First-principles data

Task: estimate the r²SCAN+rVV10 result for Cs₂ILaO₆ (P6₃mc, no. 186).
Answer: average volume per atom 18.5 Å3/atom

Task: estimate the vdW-DF3-opt2 result for AgAuBr2Cl2 (C2/c).
Answer: ΔEf -0.37 eV per atom

Task: estimate the r²SCAN+U+rVV10 result for Cr₂H₂O₉Sr₇ (Immm, no. 71).
Answer: volumetric mass density 5.12 g/cm^3 and energy above the convex hull of competing phases 0 meV atom⁻¹

Task: estimate the HSE06 result for CsPtSn (P-43m).
Answer: calculated direct band gap 0.70 eV

Q: What does HSE06 give for Li2Be(NH2)4 (I-42m)?
A: The calculated direct band gap is 4.71 eV and the volumetric mass density is 1.27 g/cm^3.

Q: What does r²SCAN+rVV10 give for AcPdSb (F-43m)?
A: The magnetic moment per atom is 0.00 Bohr magnetons per atom.

Q: What does r2SCAN give for Li2SnN2 (P-3m1)?
A: The average volume per atom is 10.0 Å3/atom.

Q: What does r2SCAN give for BaNi₂O₆Pt (P312, no. 149)?
A: The maximum on-site magnetic moment is 1.62 Bohr magnetons, the magnetization is 0.00 T and the energy by which FM order is favored over the best competing order is -4 meV per magnetic atom.

Task: estimate the r2SCAN result for BaCa₂F₆ (Immm, no. 71).
Answer: calculated direct band gap 7.62 eV

Q: What does r2SCAN give for FeRh₂Si (I4/mmm, no. 139)?
A: The bulk elastic modulus is 239 GPa.

Task: estimate the r²SCAN+rVV10 result for Rb4V2O7 (C2/m).
Answer: average volume per atom 18.7 Å3/atom

Task: estimate the r²SCAN+rVV10 result for InKTe₂ (I4̄2d, no. 122).
Answer: calculated direct band gap 1.54 eV

Task: estimate the r2SCAN result for Al₂B₂O₁₁P₂ (Imm2, no. 44).
Answer: electronic contribution to the dielectric constant from r2SCAN 1.79

Task: estimate the r²SCAN+rVV10 result for AcPtSb (P213).
Answer: ΔEf -1.18 eV per atom

Q: What does HSE06 give for Mg₂N₃V (Cmc2₁, no. 36)?
A: The calculated direct band gap is 3.43 eV.

Experiment gives MnFe2O4 (spinel, Fd-3m) an ordered moment of 4.6 μB (powder, for Mn, 4.2 K, mean over tetrahedral A site, about 81% Mn, rest Fe, neutron diffraction) and a saturation magnetisation of 0.503 T (298 K).
Q: What does r²SCAN+U+rVV10 give for manganese ferrite (MnFe₂O₄) (Cmcm, no. 63)?
A: The maximum on-site magnetic moment is 4.12 Bohr magnetons, the magnetization is 0.00 T and the energy by which FM order is favored over the best competing order is -145 meV per magnetic atom.

Task: estimate the r²SCAN+rVV10 result for Se₄TaW (Pmma, no. 51).
Answer: average volume per atom 21.4 Å3/atom

Q: What does r²SCAN+U give for BaCaMn₂O₆ (P31c, no. 159)?
A: The calculated E_gap is 2.18 eV.

Q: What does an optimally tuned hybrid (PBE-based) give for CdNa₂O₂ (Pna2₁, no. 33)?
A: The SR exact-exchange weight from optimal tuning is 25.4 % and the quadratic spread of the Wannier function used to tune the functional is 1.14 Å².

Q: What does HSE06 give for Ca₂GeO₆Ti (P4/m, no. 83)?
A: The average volume per atom is 10.7 Å3/atom.

Task: estimate the r²SCAN+rVV10 result for BaFe₂Te₄ (I4/m, no. 87).
Answer: maximum on-site magnetic moment 3.21 Bohr magnetons and magnetization 0.00 T

Task: estimate the r²SCAN+rVV10 result for Ba₂NaTe₃ (C2/m, no. 12).
Answer: magnetic moment per atom 0.00 Bohr magnetons per atom

Q: What does r²SCAN+U give for Co₈K₁₄O₂₃ (Cm, no. 8)?
A: The calculated direct band gap is 1.24 eV.

Q: What does r²SCAN+rVV10 give for AuCs₅Se₃ (Cccm, no. 66)?
A: The magnetic moment per atom is 0.00 Bohr magnetons per atom.

Q: What does r2SCAN give for Cr₃H₂O₆ (C2/m, no. 12)?
A: The calculated E_gap is 0.00 eV.

Task: estimate the rev-vdW-DF2 result for CdI2-type germanium diiodide (P3̄m1, no. 164).
Answer: magnetic moment per atom 0.00 Bohr magnetons per atom

Q: What does r²SCAN+rVV10 give for Pd₂Se₃Tl (P3̄m1, no. 164)?
A: The volumetric mass density is 8.04 g/cm^3, the energy above the convex hull of competing phases is -49 meV atom⁻¹ and the E_coh is 3.67 eV per atom.

Task: estimate the r2SCAN result for LiLuO₂ (P2₁/c, no. 14).
Answer: volumetric mass density 8.49 g/cm^3, energy above the convex hull of competing phases 41 meV atom⁻¹ and E_coh 6.00 eV per atom

Task: estimate the HSE06 result for Br₃ClZr₂ (Pm, no. 6).
Answer: calculated direct band gap 0.99 eV

Task: estimate the r2SCAN result for Cr₆Ni₁₆Si₇ G phase.
Answer: magnetic moment per atom 0.28 Bohr magnetons per atom

Q: What does r²SCAN+rVV10 give for Ca2ZrN2 (R-3m)?
A: The ΔEf is -1.41 eV per atom.

Task: estimate the r2SCAN result for CoMnPRh (P4/nmm, no. 129).
Answer: volumetric mass density 8.44 g/cm^3, energy above the convex hull of competing phases 224 meV atom⁻¹, E_coh 4.57 eV per atom and total DOS at the Fermi energy 0.28 per eV per atom